{"compound": "amorphous HfO₂ with 6.7×10¹⁴ OH/cm²", "system": "reaction C6H4N3* + H* → benzotriazole at a full inhibitor layer of benzotriazole (bound by benzotriazole + OH* → C6H4N3* + H2O; 4.2 per nm²), 1.19 nm² cell", "method": "transition-state theory on ωB97M-V//r2SCAN+rVV10", "remark": "r2SCAN+rVV10 missed its lab check on layers' densities and losses; one patch of a glass that a learned potential made; the loss may only thin the layer", "log10 of the net rate per site in s⁻¹, ignoring competing reactions (150 °C)": 2.2, "log10 of the net rate per site in s⁻¹, ignoring competing reactions (250 °C)": 5.0, "log10 of the net rate per site in s⁻¹, ignoring competing reactions (350 °C)": 6.9, "log10 of the net rate per site in s⁻¹, ignoring competing reactions (450 °C)": 8.2}